Formula & Space group & Case & Method & Result & measured \\
\hline
HgSe & P1 & no spin & r²SCAN+rVV10 & density 7.85 g/cm³; cohesive energy 1.92 eV/atom & HgSe (F-43m): cohesive energy = 1.82 eV per atom (298 K); HgSe (tiemannite, F-43m): density = 8.266 g/cm³ \\
Sc$_3$O$_4$F & Pnma & - & r2SCAN & density 3.39 g/cm³; energy above competing phases 35 meV/atom; cohesive energy 6.94 eV/atom & - \\
MgFe$_2$Rh$_4$Hg$_2$H & I4/mmm & - & r2SCAN & density 11.02 g/cm³; energy above competing phases 42 meV/atom; cohesive energy 3.83 eV/atom; states at Fermi level 0.23 per eV per atom & - \\
Nb & P42/mnm & - & r2SCAN & density 8.34 g/cm³; energy above competing phases 79 meV/atom; cohesive energy 6.35 eV/atom; states at Fermi level 1.02 per eV per atom & Nb (Im-3m): density = 8.58 g/cm³ (298 K, from structural data), cohesive energy = 7.5 eV per atom (298 K) \\
BeCN$_2$ & P2$_1$/c & - & r2SCAN & density 2.70 g/cm³; energy above competing phases 7 meV/atom; cohesive energy 5.84 eV/atom & - \\
Sc$_3$TlB$_5$ & R$\bar{3}$m & - & r2SCAN & density 5.93 g/cm³; cohesive energy 5.76 eV/atom; states at Fermi level 0.383 per eV per atom & - \\
Zr5MnSi3 & P-62m & - & r2SCAN & density 5.96 g/cm³; energy above competing phases 208 meV/atom; cohesive energy 5.68 eV/atom; states at Fermi level 0.38 per eV per atom & - \\
RuOs & Pmma & - & r2SCAN & density 17.60 g/cm³; energy above competing phases -1 meV/atom; cohesive energy 7.18 eV/atom; states at Fermi level 0.62 per eV per atom & - \\
K$_3$NaLa$_4$O$_8$ & R3m & - & r2SCAN & density 4.65 g/cm³; energy above competing phases 28 meV/atom; cohesive energy 5.47 eV/atom & - \\
CaIn$_3$ & Pm$\bar{3}$m & - & MS2 & density 6.31 g/cm³; states at Fermi level 0.43 per eV per atom & - \\
PdAu$_2$ & Immm & - & r2SCAN & density 16.69 g/cm³; energy above competing phases 4 meV/atom; cohesive energy 3.75 eV/atom; states at Fermi level 0.30 per eV per atom & - \\
VFePt$_2$ & P4/mmm & - & r2SCAN & density 14.79 g/cm³; energy above competing phases 59 meV/atom; cohesive energy 5.67 eV/atom; states at Fermi level 0.56 per eV per atom & - \\